{"formula": "Au4CuGa", "sg": "Cmmm", "case": "(100) surface, 8.3 Å film", "xc": "r²SCAN+rVV10", "surface energy per unit area [J/m²]": 1.29}